DFT results

crystal & space group & method & remark & result \\
\hline
alpha-SnF2 & C2/c & DFT-r2SCAN & - & elastic stiffness constant C$_{46}$ 6.0 GPa \\
N$_7$P$_3$Pu$_2$ & P2$_1$2$_1$2 & DFT-r2SCAN & - & elastic stiffness constant C$_{44}$ 101 GPa; elastic stiffness constant C$_{55}$ 84.0 GPa; elastic stiffness constant C$_{66}$ 131 GPa \\
CaY2Te2Se2 & P2/m & r2SCAN+rVV10 & - & elastic stiffness constant C$_{46}$ 8.4 GPa \\
Mg2Ir3PdSi4 & P-4m2 & DFT-r2SCAN & - & elastic stiffness constant C$_{11}$ 206 GPa; elastic stiffness constant C$_{12}$ 146 GPa; elastic stiffness constant C$_{13}$ 138 GPa; elastic stiffness constant C$_{33}$ 295 GPa; elastic stiffness constant C$_{44}$ 44.7 GPa; elastic stiffness constant C$_{66}$ 75.8 GPa \\
BaN$_3$SrTa & C2/c & DFT-r2SCAN & elastically unstable & elastic stiffness constant C$_{46}$ -18.4 GPa \\
NaScF$_4$ (sodium tetrafluoroscandate) & P3$_1$ & DFT-r2SCAN & - & elastic stiffness constant C$_{15}$ -0.6 GPa \\
N$_3$OTi$_8$ & C2/m & DFT-r2SCAN & - & elastic stiffness constant C$_{46}$ -55.6 GPa \\
BaCuLaSe$_3$ & Cmcm & r2SCAN+rVV10 & - & elastic stiffness constant C$_{11}$ 98.8 GPa; elastic stiffness constant C$_{12}$ 34.8 GPa; elastic stiffness constant C$_{13}$ 21.4 GPa; elastic stiffness constant C$_{22}$ 61.6 GPa; elastic stiffness constant C$_{23}$ 31.5 GPa; elastic stiffness constant C$_{33}$ 92.0 GPa \\
Hf$_2$MnPd$_9$ & P4/mmm & DFT-r2SCAN & - & elastic stiffness constant C$_{11}$ 250 GPa; elastic stiffness constant C$_{12}$ 144 GPa; elastic stiffness constant C$_{13}$ 145 GPa; elastic stiffness constant C$_{33}$ 242 GPa; elastic stiffness constant C$_{44}$ 103 GPa; elastic stiffness constant C$_{66}$ 104 GPa \\
Mg3Pt2Zn2 & C2/m & DFT-r2SCAN & elastically unstable & elastic stiffness constant C$_{44}$ 29.5 GPa; elastic stiffness constant C$_{55}$ 29.8 GPa; elastic stiffness constant C$_{66}$ 55.1 GPa; elastic stiffness constant C$_{15}$ -40.7 GPa; elastic stiffness constant C$_{25}$ 42.1 GPa; elastic stiffness constant C$_{35}$ -0.1 GPa \\
GeMg$_2$PtSr & I4mm & DFT-r2SCAN & - & elastic stiffness constant C$_{11}$ 105 GPa; elastic stiffness constant C$_{12}$ 25.8 GPa; elastic stiffness constant C$_{13}$ 50.5 GPa; elastic stiffness constant C$_{33}$ 107 GPa; elastic stiffness constant C$_{44}$ 26.7 GPa; elastic stiffness constant C$_{66}$ 31.2 GPa \\
CoRuSc & Imma & DFT-r2SCAN & - & elastic stiffness constant C$_{44}$ 61.5 GPa; elastic stiffness constant C$_{55}$ 87.0 GPa; elastic stiffness constant C$_{66}$ 32.6 GPa \\
Ca$_2$O$_6$PtZn & P2$_1$/c & DFT-r2SCAN & - & elastic stiffness constant C$_{46}$ 2.3 GPa \\
CGeNTi$_3$ & P$\bar{3}$m1 & DFT-r2SCAN & - & elastic stiffness constant C$_{11}$ 357 GPa; elastic stiffness constant C$_{12}$ 92.7 GPa; elastic stiffness constant C$_{13}$ 131 GPa; elastic stiffness constant C$_{33}$ 355 GPa; elastic stiffness constant C$_{44}$ 143 GPa; elastic stiffness constant C$_{14}$ 3.7 GPa \\
NaAt (sodium astatide) & Fm$\bar{3}$m & r2SCAN+rVV10 & - & elastic stiffness constant C$_{11}$ 37.0 GPa; elastic stiffness constant C$_{12}$ 7.2 GPa; elastic stiffness constant C$_{44}$ 7.1 GPa \\
SSc$_2$Se$_2$ & C2/m & DFT-r2SCAN & - & elastic stiffness constant C$_{44}$ 24.6 GPa; elastic stiffness constant C$_{55}$ 33.3 GPa; elastic stiffness constant C$_{66}$ 33.8 GPa; elastic stiffness constant C$_{15}$ 9.8 GPa; elastic stiffness constant C$_{25}$ 1.0 GPa; elastic stiffness constant C$_{35}$ 16.4 GPa \\